According to optB88-vdW//rev-vdW-DF2, the reaction Ru(C2H5)Cp(CO)2* + H* → Ru(C2H5)(CO)2* + CpH* on Ru(0001) (remark: the same calculation in rev-vdW-DF2 missed its lab check; only an estimate, as no saddle converged) has a reaction barrier referenced to the separately adsorbed reactants of 1.14 eV. At the r²SCAN+rVV10//rev-vdW-DF2 level, the surface reaction CHCHCHCHCHCC(ads) + O(ads) → CCHCHCHCHCC(ads) + OH(ads) on Mo(110) (remark: the same calculation in rev-vdW-DF2 missed its lab check) shows a reaction barrier referenced to the separately adsorbed reactants of 1.57 eV. According to r²SCAN+rVV10//rev-vdW-DF2, the surface reaction CH₃C(ads) + O(ads) → CH₂C(ads) + OH(ads) on Rh(211) (remark: the same calculation in rev-vdW-DF2 missed its lab check; the slab's lower magnetic state isn't used) has a reaction barrier referenced to the separately adsorbed reactants of 0.83 eV. According to rev-vdW-DF2, the reaction Zn(C2H5)* + IrF6* → Zn(C2H5)F* + IrF5* on Ir(111) (remark: this method missed its lab check; a lower minimum lies just before the saddle) has a reaction barrier referenced to the separately adsorbed reactants of 0.72 eV.